Computed values

Formula & Symmetry & System & Theory & Remark & Substitution energy [eV] \\
\hline
K2As2SnS6 & P-3, #147 & point defect Mg_As, 1 in 6 & DFT (PBEsol) & - & -0.8 \\
Cd4SSe3 & P3m1, #156 & point defect Te_Se (site 2 of 3), 1 in 12 & DFT (PBEsol) & - & 0.5 \\
Ti2ZrPb3O9 & Cm, #8 & point defect Cl_O (site 3 of 6), 1 in 18 & DFT (LDA) & - & 2.9 \\
GeSi3O8 & P-4, #81 & point defect B_Si (site 2 of 2), 1 in 6 & DFT (PBEsol) & - & 4.3 \\
Hf2N2IBr & - & point defect Se_Br in a sheet, 1 in 4 & revPBE & doubtful: it includes the strain energy of another functional's geometry & 1.8 \\
zinc-blende SiGe & - & point defect B_Si, 1 in 16 & MACE-MPA-0 (machine-learned potential) & - & 1.1 \\
PtSnS2Se2 & Pm, #6 & point defect I_Se (next to 1 Pt and 2 Sn), 1 in 8 & PBE+D3(BJ) & - & 0.1 \\
ZrHfN2 & R-3m, #166 & point defect Pb_Zr, 1 in 7 & DFT (r2SCAN) & - & 6.7 \\
AlGaP2 & R3m, #160 & point defect Te_P (next to 3 Al and 1 Ga), under +4.5% of biaxial strain in the (0001) plane ({111} on the underlying cubic axes), 1 in 14 & r2SCAN+D3(BJ) & doubtful: it includes the strain energy of another functional's geometry & 1.2 \\
Pt3S2Se4 & P-3m1, #164 & point defect Sn_Pt (next to 6 Se), 1 in 12 & rev-vdW-DF2 & doubtful: it includes the strain energy of another functional's geometry & 0.2 \\
ZnCs2Br4 & Pnma, #62 & point defect Te_Br (site 3 of 3), 1 in 16 & DFT (PBE) & - & 2.5 \\
In3AlP4 & P-42m & Zn substituting for Al, under -2.4% of biaxial strain in the (001) plane, 1 in 4 & r2SCAN+rVV10 & doubtful & 1.5 \\